Simulation summary

According to HSE06, PtBa6S5 [C2/m] has a theoretical smallest direct gap of 3.359 eV.

At the r2SCAN level, RuSr2H6 [Fm-3m] shows a longitudinal speed of sound in a polycrystal of 4.811 km/s, a transverse speed of sound in a polycrystal of 2.849 km/s and an elastic Debye temperature of 408.4 K.

According to PET-OMat-S (machine-learned potential), Fe3HoBC [P6_3/mmc] has a volume of 10.6 Å³ per atom.

At the PBEsol level, the (11-20) surface plane of TlRbS [P3m1] (6.4 Å film) shows a surface energy of 0.25 J/m².

According to MS1, BiCu2AgF8 [I-4] has a largest spin moment on one atom of 0.768 μB.

According to PBEsol, the (0 1 0) surface plane of CdAg2GeSeTe3 [Cm] (8.8 Å film) has an electron affinity of 4.41 eV.

At the PBEsol level, the (0 1 0) surface plane of AlPtCa [Pbcm] (11.3 Å film) shows a work function of 3.48 eV.

According to PET-OMat-S (machine-learned potential), Sc2AsSb [R-3m] has a volume of 23.0 Å³ per atom.

According to HISS, In3Pd2RuMg3 [P-62m] has a volume of 18.5 Å³ per atom.

At the r2SCAN+rVV10 level, Al5NiPt4 [Cmmm] shows a formation energy of -0.91 eV per atom.

According to PBEsol, a neutral vacancy on the Zr sublattice (V_Zr) in Ir3MoZr4 [I4/mmm] (32-atom cell) has a density of states within about 0.4 eV of the Fermi level of 0.487 states/eV per atom.

According to HSE06, the (100) surface of Ba2CaB2S6 [C2/m] (9.9 Å film) has a surface energy of 0.45 J/m².

At the r2SCAN+rVV10 level, the (1 0 0) surface plane of CrCoAs2 [Pmn2_1] (3.5 Å film) shows a magnetic moment of 1.01 μB per atom.

At the r2SCAN level, a neutral vacancy on the W sublattice (V_W) in MoWTa2 [F-43m] (32-atom cell) shows a mean outward shift of the defect site's first shell of neighbours of -0.054 Å and a largest shift of a host atom of 0.111 Å.

At the MACE-MPA-0 (machine-learned potential) level, Sn at the Si position (Sn_Si) in Ta5B2Si [Fmmm] (1 in 4) shows a substitution energy of 2.91 eV.

At the HISS level, the (1 1 0) surface plane of Rb2TeO2F4 [C2/m] (20.7 Å film) shows a theoretical band gap of 6.23 eV.

According to PBEsol, a neutral N vacancy in NpN [Fm-3m] (32-atom cell) has a mean outward shift of the defect site's first shell of neighbours of -0.043 Å and a largest shift of a host atom of 0.043 Å.

According to r2SCAN, Nb at the Hf position (Nb_Hf) in InHf2N [P6_3/mmc] (1 in 16) has a density of states within about 0.4 eV of the Fermi level of 0.341 states/eV per atom.

According to HSE06+D3(BJ), HfCl2Br2 [P2/c] has a formation energy of -1.90 eV per atom.

At the r2SCAN level, C at the Zn position (C_Zn) in Al2ZnO4 spinel (1 in 8) shows a substitution energy of 7.48 eV.

At the SCAN level, the (11-20) surface of InAl3As2Sb2 [P3m1] (10.6 Å film) (remark: doubtful: it includes the strain energy of another functional's geometry) shows a surface energy of 0.47 J/m².

At the BEEF-vdW level, Al2AgBa [C2/m] shows a volume of 27.5 Å³ per atom.

At the MS2 level, Al at the Si position (Al_Si) (site 3 of 3) in Si7CGe6 [R3] (1 in 14) (remark: doubtful: it includes the strain energy of another functional's geometry) shows a substitution energy of 0.72 eV.

According to OFR2, a neutral Mg vacancy in MgPt2Ga [P63/mmc] (32-atom cell) has a density of states within about 0.4 eV of the Fermi level of 0.406 states/eV per atom.